Computed values

Compound, Space group, System, Theory, Remark, Result
Ti₂GaN, -, "thin (11-20)-oriented layer, about 9 Å thick (on the ordered crystal's own axes), with Fe for the outermost Ti", DFT (r2SCAN), -, magnetic moment per atom 0.37 μB per atom
hexagonal MgScAu₂Si₂, P-6m2, "(11-20) face, 6.3 Å film", PET-OMat-S (machine-learned potential), -, specific surface energy 1.22 J/m2
orthorhombic Y₂IrSi, Amm2, "(010) face, 4.1 Å film", optB88-vdW, doubtful: it includes the strain energy of another functional's geometry, specific surface energy 1.60 J/m2
trigonal Ge₆SSe₄Te, P3m1, "S_Se⁰ (site 1 of 4), 36-atom cell, from the pure elements", SevenNet-l3i5 (machine-learned potential), -, E_form 0.03 eV
monoclinic InAl₃P₄, Pm, "Si_Al (site 2 of 3), 1 in 12", DFT-PBEsol, -, calculated largest gap near EF 1.382 eV; calculated E_LUMO − E_HOMO 0.000 eV
orthorhombic SrIn₅, Cmmm, "(100) face, 9.4 Å film", DFT (r2SCAN), -, average nearest-neighbor distance 3.190 angstrom; distance between the top and bottom atomic planes of the slab 7.383 angstrom; min. internuclear distance 3.037 angstrom
trigonal MgZn₂F₆, P-31m, "(10-10) face, 13.3 Å film", hybrid DFT (HSE06), -, calculated minimum vertical band gap 6.928 eV
triclinic Ba₉In₄, P-1, "v_In⁰, 26-atom cell", r2SCAN+SOC, -, mean density of states in a window of roughly ±0.4 eV centred on EF 1.055 states/eV per atom